Calculated properties

With DFT (r2SCAN), we obtain for the (131) facet of PrCuGe2 in Cmcm a hydrogen adsorption energy calculated with the r²SCAN functional of 0.00 eV, a sulfur adsorption energy calculated with the r²SCAN functional of -1.68 eV and a r2SCAN adsorption energy of H relative to that of S of 1.68 eV.